Calculated properties

formula, space group, system, theory, remark, result
"Li and P co-doped wurtzite AlN (16.7% and 16.7% of cation sites, respectively)", -, "zero pressure, one Al32Li8P8N48 SQS, single-domain state", r²SCAN+rVV10, -, clamped-ion piezoelectric constant e33 -0.39 C/m²; internal-strain part of the piezoelectric constant e33 2.08 C/m²; clamped-ion elastic constant C33 472 GPa
vacuum-separated HfO2 (001) slab containing 12 cation layers and constructed from the monoclinic structure (space group P21/c), -, without adsorbed species, r²SCAN+rVV10, not checked against measurements, surface energy (mean of both faces) 2.0 J/m2; energy relative to the bulk monoclinic (P21/c) phase 279.6 meV per cation; magnitude of the difference between its faces' vacuum levels 0.00 eV
unsupported (001) nanosheet comprising 6 cationic layers of orthorhombic Pca21-HfO2, -, "polar c axis, 1×2 supercell, 2 OH⁻ adsorbed on the positive surface and as many H⁺ on the negative, 1 Ba substituting for Hf and 1 O vacancy, all per 52 Å² cell, dopants in the central layers", r²SCAN on r²SCAN+rVV10 geometries, not checked against measurements; the doped film is only metastable; includes a lasting rearrangement of the host; sensitive to the arrangement of H; its sign can depend on which middle layer the dopants took, change on doping in the vacuum-level step (polarization's positive face minus polarization's negative face) -0.48 eV
"1T-PtS2 monolayer, free-standing, with adjacent upper-face and lower-face S vacancies at minimum separation and one Ru atom", -, -, HSE06+rVV10 on r²SCAN+rVV10 geometries, the same calculation in r2SCAN+rVV10 missed its lab check; the empty opening is metastable, energy relative to the free atom (at the transition state for passing through) -3.47 eV; energy relative to an adatom on the pristine sheet (at the transition state for passing through) -0.81 eV
hydroxylated α-Al2O3(0001) surface with 15.3 bridging OH groups per nm², -, "C atom (in C10H14IrO4; bonded to H and 2 C; C-C 1.40 Å) of the adsorbed product of the step O-H* + Ir(acac)3 → O-Ir(acac)2* + Hacac, adsorbate coverage of 0.73 per nm²", r²SCAN+rVV10, the product may have lower forms, bond length C-H 1.08 Å; height above the adsorbate-free surface's top heavy atom 3.2 Å
bare amorphous InGaZnO4, -, "intact adsorbed SiHMe3, coverage 0.86 per nm²", r²SCAN on r²SCAN+rVV10 geometries, "one small patch, and a learned potential made the glass; at best metastable, as a reacted form is lower", shift of the vacuum level by the adsorbate (relative to the adsorbate-free surface) -0.90 eV
"bare Si(100), with buckled dimers (p(2×2))", -, "Si atom (bonded to O and 3 C) of intact adsorbed SiMe3(OMe), coverage 0.85 per nm²", PBEsol ΔSCF on r²SCAN+rVV10 geometries, "not checked against measurements; at best metastable, as a reacted form is lower", core-level Si 2p3/2 binding-energy shift (relative to Si bonded to O and 3 C in gaseous SiMe3(OMe)) 0.64 eV
amorphous SiO2 slab with a surface OH density of 4.1 nm⁻² bearing the O-Ru(CO)3(tmm·H)* species from addition of Ru(tmm)(CO)3 to O-H*, -, "H2 adsorbed, A = 1.45 nm², P = 10 Pa", transition-state theory on rev-vdW-DF2//r²SCAN+rVV10, not checked against measurements; one patch of a glass that a learned potential made; the slab has a lower form, "log10 of the equilibrium fractional coverage by the intact molecule, ignoring reactions (250 °C) -8.2"
Mg-doped polar orthorhombic Hf0.5Zr0.5O2 (Pca2₁) with Mg on 3.12% of cation sites and charge-compensating vacancies on 1.56% of O sites, -, "film constrained in plane to the (001) net of the polar phase, biaxially strained by 0%, own lowest-energy orientation, alloy modeled by one Zr16Hf15MgO63 SQS", r²SCAN+rVV10, -, effective coordination number of O 3.4; mean bond length of O 2.134 Å
fluorine interstitial in the subsurface region of Cu(111), -, "energetically most favourable site up to 2.15 Å into the slab, at 2.0 F atoms per square nanometre", BEEF-vdW on rescaled rev-vdW-DF2 geometries, the same calculation in rev-vdW-DF2 missed its lab check on pure metals, "absorption energy (F taken from gaseous HF minus ½ H2, negative if exothermic) 2.15 eV; energy relative to F on the surface 2.44 eV"
CH2CHCCH2 adsorbed on Ru(10-15), -, -, RPBE//rev-vdW-DF2, the same calculation in rev-vdW-DF2 missed its lab check, formation energy (against CH4(g) and H2(g)) 4.11 eV
the reaction Rh(Me-amd)(CO)2* → Rh(CH3NC(CH3)NCH2)(CO)2* + H* on Al/Rh-terminated RhAl(110), -, "Me-amd: N,N'-dimethylacetamidinate", harmonic transition-state theory on optB88-vdW//rev-vdW-DF2, the same calculation in rev-vdW-DF2 missed its lab check on barriers, "log10 of the forward rate constant in s⁻¹ (200 °C) 5.3; log10 of the forward rate constant in s⁻¹ (300 °C) 6.8; log10 of the forward rate constant in s⁻¹ (400 °C) 7.9; log10 of the backward rate constant in s⁻¹ (300 °C, per site at unit coverages) 5.5; log10 of the reaction probability per collision from the gas (300 °C) 0.0"
"breaking of the W-O bond in a cluster model of WO3, WO2(OH)-OWO2OH, on reaction with Cl⁻ in the aqueous phase", -, "pathway with the entering group first bound to the metal, at 1 M etchant with 3 more explicit waters", PBE0-D3(BJ)/SMD//B3LYP-D4, "this method missed its lab check; includes the metal's uptake of water; the metal may hold too few waters; forms with a further bridge, which can be much lower, were left out", "Gibbs energy of the reactant complex relative to the separated reactants (25 °C) -34.1 kJ/mol; Gibbs energy of the first transition state relative to the separated reactants (W-Cl forms, 25 °C) -11.3 kJ/mol; Gibbs energy of the first intermediate relative to the separated reactants (with the bond whole and a new group other than water on the metal, 25 °C) -34.8 kJ/mol; Gibbs energy of the second transition state relative to the separated reactants (H transfer, 25 °C) -3.8 kJ/mol; Gibbs energy of the second intermediate relative to the separated reactants (with the bond whole and a new group other than water on the metal, 25 °C) -2.3 kJ/mol; Gibbs energy of the third transition state relative to the separated reactants (W-O breaks, 25 °C) 4.4 kJ/mol"
"polar orthorhombic HfO2 (S.G. 29, Pca21), 3.12% O site vacancies, uncompensated", -, "(001) film, biaxial misfit strain +2%, Hf32O62 computational cell", DFT (LDA), not checked against measurements, lattice constant a 5.286 Å; lattice constant b 5.073 Å; lattice constant c 4.909 Å
Al, No. 225, Rh on Al's site at the intrinsic stacking fault on (111), r²SCAN (VASP), -, Bader charge of Rh (on the site nearest the fault plane) -2.7 e; shortest Rh-Al distance (on the site nearest the fault plane) 2.704 Å; displacement of Rh off its site (on the site nearest the fault plane) 0.07 Å; Bader charge of Rh (far from the fault) -2.8 e; shortest Rh-Al distance (far from the fault) 2.757 Å; displacement of Rh off its site (far from the fault) 0.00 Å
c-C(CH2CH3)CH2CH2CH2CH2CH2/Mo(110), -, -, RPBE//rev-vdW-DF2, the same calculation in rev-vdW-DF2 missed its lab check, formation energy (against CH4(g) and H2(g)) 7.69 eV